Computed values

| Crystal | Space group | Case | Functional | Result |
|---|---|---|---|---|
| tetragonal ZrGeO<sub>4</sub> | I4<sub>1</sub>/amd, tetragonal | ε<sub>biax</sub> = +1% in the (001) plane | r2SCAN meta-GGA | lowest optical phonon at the zone centre (negative if imaginary) 121.8 cm⁻¹; mean lattice thermal conductivity at 300 K 13.71 W/(m K); lattice thermal conductivity across the c axis at 300 K 12.54 W/(m K); lattice thermal conductivity along the c axis at 300 K 16.03 W/(m K); mean lattice thermal conductivity at 300 K with a single isotope of each element 13.94 W/(m K) |
| rhombohedral magnesium mercury zinc telluride Mg<sub>2</sub>HgZn<sub>2</sub>Te<sub>5</sub> | R3m, rhombohedral | at p = 0.5 GPa | PBEsol+D3(BJ) | calculated smallest direct gap 0.719 eV |
| LaMoN3 | Pmc21 | - | DFT-LDA | mean electron effective mass 1.26 electron masses |
| KAg3ZrSe4 | P-43m | +0.8% uniaxial strain along [110] | AM05 | energy relative to the unstrained cell 0.043 meV/atom; uniaxial stress, positive in tension 0.062 GPa |
| rhombohedral Sr<sub>3</sub>CaN<sub>2</sub>Br<sub>2</sub> | R-3m, rhombohedral | - | DSH | calculated band gap 3.0 eV |
| tetragonal silver zinc tin sulfide Ag<sub>2</sub>ZnSnS<sub>4</sub> | I-4, tetragonal | - | HISS | calculated smallest direct gap 2.300 eV |
| cubic lead aluminum tantalum oxide Pb<sub>2</sub>AlTaO<sub>6</sub> | Fm-3m, cubic | - | WC | formation energy -2.3 eV per atom |
| Ag2Al2SSe3 | C2 | +2.4% uniaxial strain along [100] | HSE06 hybrid DFT | calculated band gap 2.5 eV |